Computed values

crystal & symmetry & system & method & remark & electron affinity χ [eV] \\
\hline
BiSbSe$_{3}$ & No. 160 & ultrathin sheet, 1 ML & r²SCAN+rVV10 & doubtful & 4.86 \\
WSSe & - & neutral V$_{S}$ center in a sheet, supercell of 36 atoms & GGA-PBEsol & doubtful & 4.47 \\